Computed values

According to GGA-PBEsol, MnPtPd2 [P4/mmm] has a net moment of 1.04 μB/atom.

According to BEEF-vdW, ordered MnRu2Sb0.25As0.75 [Pm-3m] (-2.25% strain along [001], no Poisson relaxation) has a net moment of 1.00 μB/atom.

At the HSE level, HfFePd6 [P4/mmm] (remark: not the ground state) shows a net moment of 0.56 μB/atom.

At the r²SCAN level, FeAu3F7 [Cmmm] shows a net moment of 0.37 μB/atom.

According to BEEF-vdW, RaMnWO6 [P312] (at 6 GPa) has a net moment of 0.33 μB/atom.

At the GGA-PBEsol level, FePd5 [R32] shows a net moment of 0.82 μB/atom.

At the BEEF-vdW level, MgCoMn2B [P4/mmm] shows a net moment of 1.22 μB/atom.

According to MS0, CrV2MoO6 [R3] (remark: doubtful) has a net moment of 0.04 μB/atom.